Calculated properties

Q: What does hybrid DFT (HSE06) give for an O vacancy with 2 N in place of 2 O beside it near the interface of orthorhombic HfO2(100) on amorphous SiO2 (0.7 Å into the orthorhombic HfO2 from interface 1) (remark: one site in one model; a metastable level; involves a charge at which two N have bonded as N2 or its anion; includes a wider rearrangement of the stack; its depth differs with its charge; this method missed its lab check)?
A: The trap level Et(+6/+5) referenced to EV of orthorhombic HfO2 is 1.81 eV.